{"compound": "PaYCa2Sb4", "space_group": "No. 10", "method": "r2SCAN+rVV10 shifted to the HSE06 gap", "refractive index at long wavelengths": 4.05, "electronic permittivity": 16.4, "refractive index at 589 nm": 3.38, "birefringence at long wavelengths": 0.321, "birefringence at 589 nm": 0.278, "onset of direct absorption at 1 per μm [eV]": 0.66}
{"compound": "zabuyelite (Li2CO3)", "measured": "refractive index 1.43 (monoclinic, at 589 nm, lower of two listed values)", "method": "r2SCAN shifted to the HSE06 gap", "refractive index at long wavelengths": 1.54, "electronic permittivity": 2.37, "refractive index at 589 nm": 1.55, "birefringence at long wavelengths": 0.168, "birefringence at 589 nm": 0.177, "Abbe number": 70}
{"compound": "YTiO3Br", "space_group": "C2/m", "method": "r2SCAN shifted to the HSE06 gap", "refractive index at long wavelengths": 2.07, "electronic permittivity": 4.28, "refractive index at 589 nm": 2.12, "birefringence at long wavelengths": 0.074, "birefringence at 589 nm": 0.083, "Abbe number": 28}
{"compound": "PuBaRbO4", "space_group": "No. 107", "method": "r2SCAN shifted to the HSE06 gap", "refractive index at long wavelengths": 1.94, "electronic permittivity": 3.78, "refractive index at 589 nm": 2.00, "birefringence at long wavelengths": 0.135, "birefringence at 589 nm": 0.143, "Abbe number": 21}
{"compound": "AsCl11", "space_group": "No. 2", "method": "r2SCAN+rVV10 shifted to the HSE06 gap", "refractive index at long wavelengths": 2.18, "electronic permittivity": 4.75, "refractive index at 589 nm": 2.36, "birefringence at long wavelengths": 0.786, "birefringence at 589 nm": 1.004, "onset of direct absorption at 1 per μm [eV]": 2.62}
{"compound": "YTm3Li4Se8", "space_group": "No. 166", "method": "r2SCAN shifted to the HSE06 gap", "refractive index at long wavelengths": 2.46, "electronic permittivity": 6.04, "refractive index at 589 nm": 2.62, "birefringence at long wavelengths": 0.106, "birefringence at 589 nm": 0.146, "onset of direct absorption at 1 per μm [eV]": 3.62}
{"compound": "Bi2Pb2Se2S3", "space_group": "No. 164", "method": "r2SCAN+rVV10 shifted to the HSE06 gap", "refractive index at long wavelengths": 3.78, "electronic permittivity": 14.3, "refractive index at 589 nm": 4.68, "birefringence at long wavelengths": 0.118, "birefringence at 589 nm": 0.471, "onset of direct absorption at 1 per μm [eV]": 1.46}
{"compound": "CeBaNa2F8", "space_group": "No. 119", "method": "r2SCAN shifted to the HSE06 gap", "refractive index at long wavelengths": 1.54, "electronic permittivity": 2.36, "refractive index at 589 nm": 1.56, "birefringence at long wavelengths": 0.007, "birefringence at 589 nm": 0.008, "Abbe number": 34}